Computed values

[DFT (r2SCAN)] aluminium nitride (AlN) (space group P6_3mc), ordered substitutional alloy with Ga occupying 1/8 of the Al sites, WZ structure, P3m1 Al7GaN8 cell, charge state q = 0, tension ∥ [0001], other σ_ij = 0: volumetric strain at a tensile strain of 1% = 0.6 %, volumetric strain at a tensile strain of 2.5% = 1.6 %, volumetric strain at a tensile strain of 5% = 3.4 %, volumetric strain at a tensile strain of 7.5% = 5.3 %, volumetric strain at a tensile strain of 10% = 7.4 %, volumetric strain at a tensile strain of 12.5% = 9.6 %
[DFT (r2SCAN)] elemental silicon (Si) (space group Fd-3m), compressed along the [110] axis, cell otherwise free to relax: ΔV/V_0 at a compressive strain of 12% = -7.6 %, ΔV/V_0 at a compressive strain of 14% = -8.9 %, ΔV/V_0 at a compressive strain of 15% = -9.3 %, ΔV/V_0 at a compressive strain of 16% = -9.7 %
[DFT (r2SCAN)] gallium mononitride (GaN) (space group P6_3mc), wurtzite-type, shear along [1-100] on (0001) superimposed on a constant 4 GPa hydrostatic pressure, other stresses relaxed, stress and strain excluding the hydrostatic preload: volumetric strain at a shear strain of 21% = -1.1 %, volumetric strain at a shear strain of 24.5% = -1.6 %, volumetric strain at a shear strain of 28% = -2.1 %, volumetric strain at a shear strain of 31.5% = -2.7 %, volumetric strain at a shear strain of 33% = -3.0 %, volumetric strain at a shear strain of 35% = -3.3 %
[DFT (r2SCAN)] iridium (Ir) (space group Fm-3m), [100] tensile test at a constant confining pressure of 8 GPa, other stresses relaxed, stress and strain measured from the hydrostatically compressed state (remark: past the first instability in r2SCAN): volumetric strain at a tensile strain of 12.5% = 6.1 %, volumetric strain at a tensile strain of 15% = 7.3 %, volumetric strain at a tensile strain of 17.5% = 8.4 %, volumetric strain at a tensile strain of 20% = 9.7 %, volumetric strain at a tensile strain of 22.5% = 10.9 %, volumetric strain at a tensile strain of 25% = 12.2 %